First-principles data

[optB88-vdW//r²SCAN+rVV10] methylated amorphous SiO2 (a model of SiOCH), with 2.8 Si-CH3 and 1.4 OH per nm², reaction OH* + CF3C2H4SH → C3H4F3S* + H2O, 1.45 nm² cell (remark: not checked against measurements; one patch of a glass that a learned potential made; the slab may have a lower form): reaction energy (from the separated reactants to the adsorbed products) = -0.08 eV, reaction energy (from the separated reactants to the separated products) = 0.32 eV, reaction energy (from the separated reactants to the separated products, with the surface annealed) = 0.14 eV, desorption energy of the gaseous product = 0.39 eV
[ωB97M-V/C-PCM//B3LYP-D4] aqueous cleavage of the Si-O bond of SiF3-OSO2OH (a cluster model of SiO2 in sulfuric acid) by HF, 3 further explicit waters, etchant at 1 mol/L, associative path (remark: this method missed its lab check; no saddle was found, so a constrained structure stands in for it): Gibbs energy of the second transition state relative to the separated reactants (Si-O breaks and H transfer, 25 °C) = -28.8 kJ/mol
[LDA on rescaled PBEsol geometries] NiAl (space group Pm-3m), (6 5 -1) surface, unreconstructed, vicinal to (110) (remark: not checked against measurements): surface energy = 2.04 J/m²
[scalar-relativistic r²SCAN] isolated Ar⁰–Sr⁰ atom pair, lowest electronic state found, relative to the separate atoms (remark: not checked against measurements): interaction energy (2 Å apart) = 4.680 eV, interaction energy (2.2 Å apart) = 2.360 eV, interaction energy (2.4 Å apart) = 1.224 eV, interaction energy (2.6 Å apart) = 0.677 eV, interaction energy (2.8 Å apart) = 0.409 eV, interaction energy (3 Å apart) = 0.269 eV
[LAK with a full core hole on r²SCAN geometries] a-In–Ga–Zn–O with cation ratio In:Ga:Zn = 5:1:6, O atom (neighbours Zn at 2.05 Å (which has 4 O), In at 2.08 Å (5 O), In at 2.17 Å (6 O), In at 2.18 Å (6 O)), defect-free, quenched sample 1, 1 eV broadening, energy scale calibrated to ZnO's measured peak (remark: not checked against measurements; a learned potential made the glass): peak cross-section of the O K-edge absorption (1st of 2 peaks) = 0.87 Mb, peak cross-section of the O K-edge absorption (2nd of 2 peaks) = 0.96 Mb
[PBE0-D3(BJ)//ωB97X-D3(BJ)] gas-phase atomization of LuCl to Lu + Cl (remark: not checked against measurements; includes a large, rough spin-orbit shift; an atom's spin-orbit lowering may be too small): bond dissociation energy at 0 K = 5.53 eV
[a mean-field microkinetic model on RPBE//rev-vdW-DF2 (worse than guessing on published processes)] thermal ALD of Rh on Rh(111) from Rh(Me-amd)(CO)2, then NH3, doses: 10 Pa for 2 s then 100 Pa for 10 s, with 5 s purges, Me-amd: N,N'-dimethylacetamidinate (remark: this model missed its lab check; the model has no sink for the precursor's carbon, so any that stays limits growth; self-limited growth; growth that counts as self-limited may still rise with the dose): net Rh growth per cycle (200 °C) = 6.2 atoms/nm²
[ωB97M-V//ωB97X-D3(BJ)] gaseous WFCl4, name: tetrachlorofluorotungsten: W 5d share of the orbital emptied by vertical ionization = 60 %, Cl 3p share of the orbital emptied by vertical ionization = 38 %, root-mean-square radius of the orbital emptied by vertical ionization = 1.8 Å
[r2SCAN] amorphous InGaZnO4, O atom (bonded to 1 In, 2 Ga and 1 Zn; 3.66 Å from the defect) at interstitial H (charge -1; as a hydroxyl; nearest metals Ga at 2.2 Å, Zn at 2.3 Å, Ga at 2.7 Å, Ga at 2.7 Å and In at 3.0 Å) (remark: not checked against measurements; a learned potential made the glass; metals trap two of the electrons, and in HSE06 such forms are almost never as stable as charge +1; without the cell's charged background, about 0.2 eV higher per unit of positive charge; with the core hole its sign may differ): initial-state O 1s binding-energy shift (relative to its element's mean in the defect-free film) = 0.34 eV, initial-state O 1s binding-energy shift (relative to the same atom without the defect) = -0.08 eV
[ωB97M-V//ωB97X-D3(BJ)] the gas-phase ligand exchange GeCl4 + SiH3N(CH3)2 → GeCl3N(CH3)2 + SiH3Cl (remark: not checked against measurements): reaction enthalpy at 298 K = -11.5 kJ/mol, Gibbs energy of reaction at 100 °C and 1 bar = -11.6 kJ/mol, Gibbs energy of reaction at 200 °C and 1 bar = -11.1 kJ/mol, Gibbs energy of reaction at 300 °C and 1 bar = -10.7 kJ/mol, Gibbs energy of reaction at 400 °C and 1 bar = -10.1 kJ/mol
[transition-state theory on HSE06-D3(BJ)//r²SCAN+rVV10] clean Si(001)-2x1 with its in-plane lattice constant changed by +3.0%, reaction P (adatom) + Si (top layer) → P (top layer) + Si (adatom) (an adatom's exchange into the top layer), 2.51 nm² cell (remark: not checked against measurements; a bare dimer is flat rather than buckled in some state; a structure isn't fully relaxed; its electronic state is in doubt; on this stretched face a flat dimer may be lower): log10 of the rate constant of crossing the barrier in s⁻¹ (400 °C) = 5.4, log10 of the rate constant of crossing the barrier in s⁻¹ (600 °C) = 7.2, log10 of the rate constant of crossing the barrier in s⁻¹ (800 °C) = 8.4, log10 of the rate constant of crossing the barrier in s⁻¹ (1000 °C) = 9.1
[harmonic transition-state theory on r²SCAN+rVV10//rev-vdW-DF2] splitting of the cyclic adsorbate CH₂CHCHCHCHCH into adsorbed C₆H₆ and one hydrogen adatom on the (110) face of tungsten (remark: the same calculation in rev-vdW-DF2 missed its lab check on barriers): log10 of the forward rate constant in s⁻¹ (200 °C) = 12.9, log10 of the forward rate constant in s⁻¹ (300 °C) = 12.9, log10 of the forward rate constant in s⁻¹ (400 °C) = 13.0, log10 of the backward rate constant in s⁻¹ (300 °C, per site at unit coverages) = 3.9
[HSE06 on r²SCAN geometries] InGaZnO₄ (space group R3m) doped with 3.1×10²¹ cm⁻³ Sn on 25% of the Ga sites, crystal with Ga and Zn in separate layers, periodic array of neutral dopants, at the undoped r2SCAN lattice, no spin-orbit coupling (remark: not checked against measurements): Fermi level above the conduction band edge (undoped host with as many electrons in jellium) = 2.116 eV
[r2SCAN] monoclinic hafnia (space group P2₁/c, monoclinic), Br substitutional on O, charge +1, on the O site with 3 Hf at 2.04 to 2.14 Å: Bader charge of Hf (one atom 3.4 Å from the defect's centre) = 2.65 e, Bader charge of O (one atom 3.9 Å from the defect's centre) = -1.34 e, Bader charge of O (one atom 4.1 Å from the defect's centre) = -1.34 e, Bader charge of O (mean over 2 atoms 4.4 Å from the defect's centre) = -1.33 e, Bader charge of O (one atom 4.5 Å from the defect's centre) = -1.34 e
[PBE0-D3(BJ)] gas-phase reaction TiCl3(NEt2) → TiCl3 + NEt2: Ti-N distance to the leaving ligand in the reactant = 1.820 Å, total Wiberg-Mayer bond order to the leaving ligand = 1.22, relaxed force constant of the bond that breaks = 397 N/m, Bader charge on the leaving ligand in the reactant = -0.29 e, electronic dissociation energy to unrelaxed fragments = 344 kJ/mol
[PBEsol on rescaled r²SCAN geometries] ruthenium aluminide (space group Pm-3m, cubic), freestanding (100) thin film (t = 0.45 nm), 3 atomic layers, both faces Al-terminated (remark: this method missed its lab check on elements' work functions): work function = 3.61 eV
[B2GP-PLYP-D3(BJ)//ωB97X-D3(BJ)] gas-phase dissociative ionization e⁻ + PdCp(allyl) → Pd(allyl) + Cp⁺ + 2 e⁻ (remark: not checked against measurements): thermochemical threshold energy at 0 K = 11.65 eV
[transition-state theory on rev-vdW-DF2//r²SCAN+rVV10] NH₂/NH-terminated amorphous Si₃N₄ (4.3 NH₂/nm², 4.3 NH/nm²), reaction [C2F3O2]* + Ru(tmm)(CO)3 → [C2F3O2]Ru(tmm)(CO)2* + CO (Ru(tmm)(CO)3 = tricarbonyl(trimethylenemethane)ruthenium) at a full inhibitor layer of CF3COOH (bound by CF3COOH + NH2* → C2O2F3* + NH3; 3.4 per nm²), 1.16 nm² cell, gas at 10 Pa (remark: not checked against measurements; an unconfirmed saddle; its edge-sharing tetrahedra may be unusually reactive; one patch of a glass that a learned potential made; the slab has a lower form; with estimated vibrations): Arrhenius activation energy of the reaction from the adsorbed state (250 °C) = 1.77 eV, log10 of the rate constant of the reaction from the adsorbed state in s⁻¹ (250 °C) = -3.6, log10 of the reverse rate constant in s⁻¹ (250 °C) = 11.2, log10 of the reaction probability per collision (250 °C) = -18.2
[LAK on r²SCAN geometries] amorphous In₂O₃, O atom (bonded to 3 In; 2.68 Å from the defect) at an O vacancy (charge +2; the missing O was bonded to 3 In; nearest metals In at 2.5 Å, In at 2.9 Å, In at 3.2 Å, In at 3.6 Å and In at 3.8 Å) (remark: such values missed their lab check; a learned potential made the glass; includes a lasting rearrangement of the glass): quadrupole coupling C_Q of ¹⁷O = 3.29 MHz
[r²SCAN+rVV10] SiI4 adsorbed on bare Si(100), with buckled dimers (p(2×2)), coverage 0.85 per nm², intact (remark: this method missed its lab check; at best metastable, as a reacted form is lower in r2SCAN+rVV10): adsorption energy (negative if bound) = -0.85 eV
[LDA] Hf₀.₅Zr₀.₅O₂:Sm (12.5 cat%) in the monoclinic P21/c phase with compensating V_O on 3.12% of sites, stress-free, one quasi-random Hf14Zr14Sm4O62 cell (remark: not checked against measurements): shortest edge of the pseudocubic cell = 5.127 Å, middle edge of the pseudocubic cell = 5.191 Å, longest edge of the pseudocubic cell = 5.266 Å
[rev-vdW-DF2] SiFI on Si-terminated tetragonal WSi₂(112): net Bader charge on the adsorbate = -0.06 e, work function change on adsorption (one adsorbate per 1.24 nm²) = 0.25 eV, highest harmonic wavenumber of the adsorbate = 805 cm-1
[PBEsol] sphalerite-type AlN with Mg and Si occupying 8.33% and 8.33% of the cation sublattice, respectively, stress-free, one quasi-random Al40Mg4Si4N48 cell (remark: not checked against measurements): energy relative to the wurtzite phase = 21.1 meV per formula unit
[DD-RSH-CAM] tetragonal BaTiO3 (space group P4mm), Na on Ba's site (remark: the perfect host is probably unstable at 0 K; this method missed its lab check): highest stable charge = 1 e, lowest stable charge = -1 e
[RPBE//r²SCAN+rVV10] clean (10-10) facet of GaN, etch step *Ga + *NH2 + HF(g) → *Ga-F + NH3(g) (HF turning NH2 into NH3; once the site has reacted with 2 HF), 0.99 nm² cell (remark: not checked against measurements): activation barrier (from the adsorbed state) = 1.61 eV, transition-state energy (relative to the separated reactants) = 1.14 eV, reverse barrier (from the adsorbed products) = 1.04 eV
[HSE06 on r²SCAN geometries] a-In–Ga–Zn–O with cation ratio In:Ga:Zn = 4:1:1, Ga atom (bonded to 5 O; 3.96 Å from the defect) at an O vacancy (charge +2; the missing O was bonded to 2 In and 2 Ga; nearest metals Ga at 2.2 Å, In at 2.3 Å, In at 2.5 Å, Ga at 2.8 Å and Zn at 3.3 Å) (remark: such values missed their lab check; a learned potential made the glass; includes a lasting rearrangement of the glass): quadrupole coupling C_Q of ⁷¹Ga = -17.6 MHz
[harmonic transition-state theory on rev-vdW-DF2] RuOF(ads) → RuO(ads) + F(ads) on the Ru(0001) surface (remark: this method missed its lab check on barriers): log10 of the forward rate constant in s⁻¹ (200 °C) = 4.0, log10 of the forward rate constant in s⁻¹ (300 °C) = 5.5, log10 of the forward rate constant in s⁻¹ (400 °C) = 6.6, log10 of the backward rate constant in s⁻¹ (300 °C, per site at unit coverages) = 8.6
[ωB97M-V//ωB97X-D3(BJ)] reaction GaCl₂(OCH₂CF₃)(g) → GaCl(OCH₂CF₃)(g) + Cl(g) (remark: not checked against measurements): bond dissociation energy at 0 K = 4.22 eV
[HSE06] Sb atom adsorbed on the surface of a freestanding 1T-PtSe₂ monolayer (remark: such sites, shapes and spins missed their lab check): net spin moment (charge +1) = 0.0 μB, distance from the Sb atom to its nearest neighbour, Pt (charge +1) = 2.58 Å, height of the Sb atom above the sheet's outer atomic plane (charge +1) = 1.17 Å, Bader charge of the Sb atom (charge +1) = 0.91 e, net spin moment (charge 0) = 1 μB, distance from the Sb atom to its nearest neighbour, Se (charge 0) = 2.54 Å
[ωB97M(2)//PBE0-D3(BJ)] gas-phase reaction ZnCl(NHEt) → ZnCl + NHEt (remark: not checked against measurements): bond dissociation enthalpy at 298 K = 318.2 kJ/mol
[CCSD(T)//ωB97X-D3(BJ)] dissociative ionization of gaseous InI₂ into InI + I⁺ + 2 e⁻ by electron impact (remark: not checked against measurements): thermochemical threshold energy at 0 K = 11.15 eV
[PBEsol] A-lanthana, In diffusing interstitially, path: the lowest for long-range travel within one plane, charge +1 (remark: a rival form or path lies close; not checked against measurements): lowest principal value of the saddle's elastic dipole less the ground state's orientation average (positive if it expands the crystal) = -1.6 eV, middle principal value of the saddle's elastic dipole less the ground state's orientation average (positive if it expands the crystal) = 8.0 eV, highest principal value of the saddle's elastic dipole less the ground state's orientation average (positive if it expands the crystal) = 22.4 eV